Computed values

neon–indium neutral-atom pair in isolation, lowest electronic state found, classical scattering, repulsive part of the potential, vs. center-of-mass energy by scalar-relativistic r2SCAN (remark: not checked against measurements) => diffusion cross-section Q⁽¹⁾ at E = 100 eV 3.46 Å², diffusion cross-section Q⁽¹⁾ at E = 300 eV 2.03 Å², diffusion cross-section Q⁽¹⁾ at E = 1000 eV 0.993 Å², diffusion cross-section Q⁽¹⁾ at E = 3000 eV 0.466 Å²